Calculated properties

According to optPBE-vdW, Nb substituting for Ti in BaTiS4 [C2/c] (1 in 8) has a total magnetic moment per cell of 1.003 Bohr magnetons and a largest on-site spin moment of 0.494 Bohr magnetons.
According to HSE06 hybrid DFT, the point defect Cr_V in tetragonal spinel V2ZnO4 (substituted fraction x = 1/8) has a total magnetic moment per cell of 1 Bohr magnetons and a largest on-site spin moment of 2.589 Bohr magnetons.
At the r2SCAN meta-GGA level, the point defect As_Hg in stannite SnHgCu2S4 (substituted fraction x = 1/4) (remark: doubtful) shows a total magnetic moment per cell of 0.194 Bohr magnetons and a largest on-site spin moment of 0.046 Bohr magnetons.
According to WC, La substituting for Ba in Ba2OsHO6 [Cm] (1 in 10) (remark: not the ground state) has a total magnetic moment per cell of 5.993 Bohr magnetons and a largest on-site spin moment of 0.764 Bohr magnetons.